Simulation summary

1. methyl-terminated amorphous SiO2 with residual OH (2.8 Si-CH3 and 1.4 OH per nm²), a model of SiOCH, reaction O-H* + HfCp(NMe2)3 → O-Hf(C5H5)(NMe2)2* + HNMe2 (HfCp(NMe2)3 = (cyclopentadienyl)tris(dimethylamido)hafnium), 1.45 nm² cell: HSE06-D3(BJ)//r2SCAN+rVV10 (remark: r2SCAN+rVV10 missed its lab check on barriers; one patch of a glass that a learned potential made; the slab may have a lower form) energy barrier with respect to the adsorbed state 0.17 eV, ΔETS (vs. separated reactants) -0.92 eV
2. elementary step CH3CH2OH* + * → CH2CH2OH* + H* on Cu(111): harmonic transition-state theory on rev-vdW-DF2 (remark: this method missed its lab check on barriers) log10 kf(200 °C) in s⁻¹ -2.1, log10 kf(300 °C) in s⁻¹ 0.3, log10 kf(400 °C) in s⁻¹ 2.0, log10 of the reverse rate constant in s⁻¹ at 300 °C, per site at unit coverages 7.2, log10 of the reactive sticking probability at 300 °C -11.7